First-principles data

F6 Rb1 Sb1 (space group No. 225) / HSE06 hybrid DFT / D_calc: 2.553 g cm⁻³ / average nearest-neighbor distance: 2.011 Å / a-axis length: 9.420 Å
S1 Sc3 (space group No. 63) / r2SCAN meta-GGA / D_calc: 3.450 g cm⁻³ / average nearest-neighbor distance: 2.677 Å / a-axis length: 3.526 Å / b: 10.96 Å / lattice parameter c: 8.319 Å / mean distance between the sulfur site and the 8 closest atoms: 2.708 Å
Pd (space group No. 225), +3.6% uniaxial strain along [110] / r2SCAN meta-GGA / D_calc: 11.77 g cm⁻³ / average nearest-neighbor distance: 2.747 Å / shortest Pd–neighbor distance in the first coordination shell: 2.747 Å / longest Pd–neighbour distance in the first coordination sphere: 2.863 Å / ⟨ε⊥⟩: -1.426 %; vs observed: unstrained Pd (Fm-3m): density = 12.02 g/cm³ (wrought metal)
Cr2CP2 (space group R-3m) / rVV10 / D_calc: 5.219 g cm⁻³ / average nearest-neighbor distance: 2.186 Å / a-axis length: 3.013 Å / lattice parameter c: 21.61 Å / mean distance between the chromium site and the 3 closest atoms: 2.019 Å
Ag3ZnIn2 (space group P4/mmm) / r2SCAN meta-GGA / D_calc: 9.111 g cm⁻³ / average nearest-neighbor distance: 2.869 Å / a-axis length: 3.172 Å / lattice parameter c: 11.21 Å / first-shell ⟨d⟩ at the Ag site: 3.009 Å
Cu1 Ga3 Sr2 (space group No. 25) / r2SCAN meta-GGA / D_calc: 4.997 g cm⁻³ / average nearest-neighbor distance: 2.785 Å / a-axis length: 4.290 Å / b: 4.587 Å / lattice parameter c: 7.566 Å / mean distance between the copper site and the 3 closest atoms: 2.484 Å
Nb3CrC4 (space group Pm-3m) / r2SCAN meta-GGA / D_calc: 7.236 g cm⁻³ / average nearest-neighbor distance: 2.215 Å / a-axis length: 4.430 Å / mean Nb–neighbor distance (6 nearest neighbors): 2.215 Å / mean Cr–neighbor distance (6 nearest neighbors): 2.215 Å
Co1 Hf4 Pd1 (space group No. 123) / DFT (PBEsol) / D_calc: 13.56 g cm⁻³ / average nearest-neighbor distance: 2.788 Å / a-axis length: 3.177 Å / lattice parameter c: 10.67 Å / first-shell ⟨d⟩ at the Hf site: 3.042 Å
Al1 Se1 (space group No. 194) / r2SCAN+D3(BJ) / D_calc: 4.451 g cm⁻³ / average nearest-neighbor distance: 2.711 Å / a-axis length: 3.685 Å / lattice parameter c: 6.722 Å / shortest Al–X distance (X any atom): 2.711 Å
BeHgZnSe3 (space group Imm2) / r2SCAN meta-GGA / D_calc: 6.226 g cm⁻³ / average nearest-neighbor distance: 2.400 Å / a-axis length: 3.944 Å / b: 3.953 Å / lattice parameter c: 17.52 Å / mean distance between the selenium site and the 4 closest atoms: 2.463 Å
Au1 Cu1 Ga4 (space group No. 123) / r2SCAN meta-GGA / D_calc: 8.626 g cm⁻³ / average nearest-neighbor distance: 2.515 Å / a-axis length: 4.125 Å / lattice parameter c: 6.102 Å / mean distance between the gold site and the 8 closest atoms: 2.647 Å
Ge2 Hf1 N4 (space group No. 122) / r2SCAN meta-GGA / D_calc: 7.716 g cm⁻³ / average nearest-neighbor distance: 1.882 Å / a-axis length: 7.286 Å / lattice parameter c: 6.159 Å / mean Hf–neighbor distance (8 nearest neighbors): 2.463 Å / mean Ge–neighbor distance (8 nearest neighbors): 2.473 Å